- Cu4AgSn (F-43m, no. 216): r2SCAN meta-GGA d_NN(Cu–Cu) 2.46 angstrom, nearest-neighbour Cu–Ag distance 2.89 angstrom, nearest-neighbour Cu–Sn distance 2.90 angstrom